Si, Ti_i, charge +1, spin 3/2, about Td symmetry, nucleus: Si with 4 Si at 2.33 to 2.36 Å, 4.8 Å from the atom with the most spin, mean of 4 alike
functional: hybrid DFT (HSE06)
remark: the isotropic part lacks core polarization
isotropic ²⁹Si hyperfine parameter A_iso: -9.17 MHz
anisotropic part b of the silicon-29 hyperfine interaction (where A∥ = a + 2b): -0.26 MHz

4H-SiC, Ni_Si, 4H polytype, charge +1, spin 1/2, on the hexagonal site of Si, about Cs symmetry, nucleus: Si with 4 C at 1.87 to 1.90 Å, 3.13 Å from the atom with the most spin
functional: PBEsol on HSE06 geometries
remark: the isotropic part lacks core polarization
isotropic ²⁹Si hyperfine parameter A_iso: -14.2 MHz
anisotropic part b of the silicon-29 hyperfine interaction (where A∥ = a + 2b): -1.98 MHz

α-quartz SiO2 (P3221), C on O's site next to Sn on Si's site, charge +1, spin 1/2, about C1 symmetry, nucleus: Si with 4 O at 1.59 to 1.70 Å, 2.93 Å from the atom with the most spin
functional: r²SCAN on HSE06 geometries
remark: this charge is never the stable one; the isotropic part lacks core polarization
isotropic ²⁹Si hyperfine parameter A_iso: -25.0 MHz
anisotropic part b of the silicon-29 hyperfine interaction (where A∥ = a + 2b): -2.03 MHz

beta-Si3N4 (P6_3/m), Ta_i, charge +3, spin 1, about S6 symmetry, nucleus: Si with 4 N at 1.73 to 1.75 Å, 5.77 Å from the atom with the most spin, mean of 6 alike
functional: r²SCAN on HSE06 geometries
remark: the isotropic part lacks core polarization
isotropic ²⁹Si hyperfine parameter A_iso: -0.45 MHz
anisotropic part b of the silicon-29 hyperfine interaction (where A∥ = a + 2b): -0.10 MHz